- amorphous indium gallium zinc oxide with an atomic ratio of In:Ga:Zn = 3:1:1, In atom (neighbours O at 2.15, 2.18, 2.18, 2.20, 2.23 and 2.41 Å; nearest metal Zn at 3.11 Å; 5.15 Å from the defect) at an O vacancy (charge +1; the missing O was bonded to 2 In and 1 Zn; nearest metals In at 1.5 Å, In at 2.5 Å, Zn at 2.7 Å, Ga at 3.2 Å and In at 3.5 Å): LAK on r2SCAN geometries (remark: a learned potential made the glass; this form is never the stable one in HSE06) s-projected atomic spin population (PAW sphere) 0.003 electrons, spin-up minus spin-down p occupancy of the atom's PAW sphere 0.002 electrons, local d spin magnetization in the PAW sphere 0.001 electrons
- amorphous indium gallium zinc oxide with an atomic ratio of In:Ga:Zn = 2:2:1, O atom (bonded to 1 In and 2 Zn at 1.94 to 2.04 Å), no defects, quench #8: r2SCAN (remark: such values missed their lab check; a learned potential made the glass) ¹⁷O quadrupolar coupling constant C_Q 4.72 MHz, EFG asymmetry parameter η 0.58
- Cl-on-Ni substitutional defect at a CsCl-type NiAl Σ5 (210)[001] symmetric tilt CSL boundary, areal solute density 2.73 atoms/nm²: PBEsol + Landauer transport (remark: the same calculation in r2SCAN missed its lab check on pure metals' clean boundaries; the solute changed the boundary's structure; may not be converged) additional specific resistance due to the solute 0.406 fΩ m², ASR (area-specific resistance) 1.19 fΩ m², mean reflection coefficient for electrons 54.9 %, Landauer conductance divided by cross-sectional area 0.4613 ×10¹⁵ S/m²
- the gas-phase dissociative ionization e⁻ + Co(allyl) → Co⁺ + allyl + 2 e⁻: r2SCAN-D4//ωB97X-D3(BJ) (remark: not checked against measurements) thermochemical threshold at 0 K 9.80 eV